{"formula": "Ge3Si3N8", "sg": "R3", "case": "neutral N vacancy defect (Vac_N) (next to 3 Ge), 28-atom cell, from the pure elements", "xc": "LDA", "remark": "doubtful: it includes the strain energy of another functional's geometry", "formation energy E_f [eV]": 3.46}
{"formula": "HfTi3O8", "sg": "C222", "case": "neutral O vacancy (site 1 of 3), 36-atom cell, from the pure elements", "xc": "PBEsol", "formation energy E_f [eV]": 5.66}
{"formula": "Li2CdZnP2", "sg": "R3m", "case": "neutral Zn vacancy, 24-atom cell, from the pure elements", "xc": "PBE", "remark": "doubtful", "formation energy E_f [eV]": 2.26}
{"formula": "Al6Se5S", "sg": "Cm", "case": "neutral Se vacancy defect (Vac_Se) (site 1 of 5), 36-atom cell, from the pure elements", "xc": "r2SCAN+D3(BJ)-ATM", "remark": "doubtful: it includes the strain energy of another functional's geometry", "formation energy E_f [eV]": 3.49}
{"formula": "Sb2Se2Te", "sg": "R-3m", "case": "neutral Te vacancy defect (Vac_Te), 35-atom cell, from the pure elements", "xc": "PBE+D3", "remark": "doubtful: it includes the strain energy of another functional's geometry", "formation energy E_f [eV]": 1.58}
{"formula": "In2Al5P7", "sg": "Cm", "case": "neutral In vacancy defect (Vac_In) (site 1 of 2), 42-atom cell, from the pure elements", "xc": "AM05", "remark": "doubtful: it includes the strain energy of another functional's geometry", "formation energy E_f [eV]": 4.02}
{"formula": "A15 Cr3Si", "case": "neutral Si vacancy defect (Vac_Si), 32-atom cell, Si-rich", "xc": "PBE", "formation energy E_f [eV]": 3.88}
{"formula": "B2 LuIr", "sg": "Pm-3m", "case": "neutral Ir vacancy, 32-atom cell, Ir-rich", "xc": "r2SCAN", "formation energy E_f [eV]": 1.57}
{"formula": "CsRbH2", "sg": "R-3m", "case": "neutral Rb vacancy defect (Vac_Rb), 28-atom cell, from the pure elements", "xc": "LDA", "remark": "doubtful", "formation energy E_f [eV]": 2.86}
{"formula": "CdMg2O3", "sg": "I-4m2", "case": "neutral O vacancy defect (Vac_O) (next to 4 Mg), 30-atom cell, from the pure elements", "xc": "SevenNet-0 (machine-learned potential)", "formation energy E_f [eV]": 5.77}
{"formula": "Rb2Mg2SbBi", "sg": "P4mm", "case": "neutral Sb on the Bi site (Sb_Bi), 24-atom cell, from the pure elements", "xc": "LDA", "formation energy E_f [eV]": -0.29}
{"formula": "In3AlO6", "sg": "R3", "case": "neutral Al on the In site (Al_In) (site 1 of 3), 40-atom cell, from the pure elements", "xc": "vdW-DF-C09", "remark": "doubtful: it includes the strain energy of another functional's geometry", "formation energy E_f [eV]": -3.06}
{"formula": "Ba2TaSnO6", "sg": "P4/mmm", "case": "neutral Ta on the Sn site (Ta_Sn), 40-atom cell, from the pure elements", "xc": "r2SCAN+rVV10+SOC", "remark": "doubtful: it includes the strain energy of another functional's geometry", "formation energy E_f [eV]": -2.82}
{"formula": "BiSbSeTe2", "case": "neutral Te vacancy (next to 2 Bi and 1 Sb) in a sheet, 20-atom cell, from the pure elements", "xc": "PBE", "formation energy E_f [eV]": 1.37}
{"formula": "SiGe3", "sg": "P-6m2", "case": "neutral Ge vacancy defect (Vac_Ge) (site 2 of 3), 32-atom cell, Si-rich", "xc": "SevenNet-l3i5 (machine-learned potential)", "formation energy E_f [eV]": 1.48}
{"formula": "2H graphite (C)", "case": "neutral H in an interstitial position (H_i), 36-atom cell, from the pure elements", "xc": "PET-OMat-S (machine-learned potential)", "remark": "doubtful: it includes the strain energy of another functional's geometry", "formation energy E_f [eV]": 1.18}
{"formula": "Ca2NH", "sg": "P-3m1", "case": "neutral N vacancy defect (Vac_N), 36-atom cell, from the pure elements", "xc": "PBEsol", "formation energy E_f [eV]": 3.26}
{"formula": "Pb2ZrTiO6", "sg": "Amm2", "case": "neutral O vacancy defect (Vac_O) (next to 1 Ti and 1 Zr), 30-atom cell, from the pure elements", "xc": "PBE", "formation energy E_f [eV]": 4.74}
{"formula": "Ba2ZrNbO6", "sg": "P4/mmm", "case": "neutral Ba vacancy defect (Vac_Ba), 30-atom cell, from the pure elements", "xc": "MACE-MPA-0 (machine-learned potential)", "formation energy E_f [eV]": 2.39}
{"formula": "GeSi5N8", "sg": "I-4", "case": "neutral N vacancy defect (Vac_N) (next to 1 Ge and 2 Si), 28-atom cell, from the pure elements", "xc": "r2SCAN", "remark": "doubtful", "formation energy E_f [eV]": 4.59}
{"formula": "YAlO3", "sg": "R32", "case": "neutral H in an interstitial position (H_i), 40-atom cell, from the pure elements", "xc": "PBEsol", "formation energy E_f [eV]": 2.00}
{"formula": "InGaAl2O6", "sg": "R3", "case": "neutral Ga on the In site (Ga_In), 40-atom cell, from the pure elements", "xc": "PBEsol", "formation energy E_f [eV]": -0.74}
{"formula": "Ga3AlO6", "sg": "R3", "case": "neutral Ga on the Al site (Ga_Al), 40-atom cell, from the pure elements", "xc": "MS2", "remark": "doubtful: it includes the strain energy of another functional's geometry", "formation energy E_f [eV]": 3.17}
{"formula": "Sn3SiGe4", "sg": "Cm", "case": "neutral Sn on the Si site (Sn_Si), 32-atom cell, from the pure elements", "xc": "WC", "remark": "doubtful: it includes the strain energy of another functional's geometry", "formation energy E_f [eV]": 0.10}